DFT results

PdLi2H2 [I4/mmm] was studied in phonons alone in r2SCAN, at 300 K, where its electron λ_mfp (300 K, r2SCAN, any SOC correction applied) equals 38.5 nm and its phonon-limited electrical resistivity at 300 K (r2SCAN, including any spin-orbit correction) equals 10.73 uOhm cm.

Within DFT-r2SCAN, Ti2GeSi3 [Amm2] (spin-orbit: if heavy) is found to have a ρ(300 K) for 8 nm × 8 nm wire (r2SCAN, SOC-corrected where applicable) of 33.6 uOhm cm.

Within DFT-PBEsol, γ-AlTi is found to have a B0 of 121 GPa. As measured, AlTi (γ, P4/mmm) has a bulk modulus of 111 GPa.

Within r2SCAN+rVV10, harmonic, CuAu-I ordered GaInAs2 is found to have an ω_min at cell-doubling q-points (r2SCAN, negative if imaginary) of 45 cm⁻¹, an ω_max(Γ) (r2SCAN, no LO-TO splitting) of 247 cm⁻¹, a r2SCAN frequency of the lowest optical mode at Γ (negative values denote imaginary frequencies) of 63 cm⁻¹, a r2SCAN phonon frequency averaged over all modes of 163 cm⁻¹, a DFT-r2SCAN zero point energy of 30.3 meV atom⁻¹ and a first phonon bandgap edge ratio f_upper/f_lower from vdW-corrected r2SCAN (1 when no gap exists) of 1.

SnLa2Se [I41/amd] was studied in DFT-r2SCAN, where its net spin moment equals 0.00 μB/atom.

Within r2SCAN0, SrCa4O5 [C2/m] is found to have a ΔEf of -3.14 eV/atom.

Within DFT-r2SCAN, WLu6O12 [R-3] is found to have an electronic part of the relative permittivity (εel) of 4.39.

Within Meep, on r2SCAN with the gap of HSE06, ScLaNaSbO6 [Pc] is found to have an extinction ratio of the wire grid at 193 nm of 9.0 dB and a WGP transmission T (λ = 193 nm) of 39 %.

Within r2SCAN+rVV10, AlSe [P63/mmc] is found to have a B0 of 31 GPa.

Ca3AgSn3 [Imm2] was studied in DFT-r2SCAN, where its electrical resistivity of a square nanowire 8 nm wide at 300 K (r2SCAN) equals 64.2 uOhm cm.

Within DFT-r2SCAN, the (211) face of CsCl-type IrSc is found to have an electron work function of 3.50 eV.

L12 Pt3Sn [Pm-3m] was studied in r2SCAN+rVV10, where its density equals 18.08 g/cm³, its energy relative to competing phases equals -62 meV atom⁻¹, its cohesive energy of the solid equals 5.81 eV/atom and its N(EF) equals 0.30 per eV per atom.